Computed values

## ScPd$_{2}$AgAl$_{2}$ (#164)
r²SCAN results
mean Bader effective charge Q$_{B}$ of Sc: 1.63 e
mean Bader effective charge Q$_{B}$ of Pd: -1.95 e
mean Bader effective charge Q$_{B}$ of Ag: -0.61 e
mean Bader effective charge Q$_{B}$ of Al: 1.44 e

## La$_{2}$PdZn$_{3}$ (#25)
r²SCAN results
n(Zn 3d) per atom summed over filled states: 9.9
zinc 3d band centre (filled states only, Fermi level at zero): -7.36 eV